First-principles data

Calculations on a neutral Rb vacancy (site 1 of 3) in CsRb3Cd2Sn2 [Pm] (32-atom cell, from the pure elements) with MACE-MPA-0 (machine-learned potential) yield an energy of formation of 0.62 eV. With PBEsol+D3(BJ), we obtain for the neutral point defect Hᵢ in Lu₂GeSiO₇ [Cm] (33 atoms/cell) a calculated widest band gap in the vicinity of the Fermi level of 3.091 eV and a calculated gap between the highest occupied and lowest unoccupied levels of 0.112 eV.